Simulation summary

formula; system; method; remark; Ga-Cl distance in the product between the atoms that were meant to bond [Å]
OH-covered amorphous InGaZnO4 (6.9 nm⁻²); etch step *Ga + *OH + HCl(g) + H2O(g) → *Ga-Cl + H2O(g) + H2O(g) (HCl turning OH into H2O, with H2O as the proton's relay, with its Cl going to Ga), surface unit cell of 1.16 nm²; r2SCAN+rVV10; "one patch of a glass that a learned potential made; the surface is metastable, as it has a lower form"; 3.87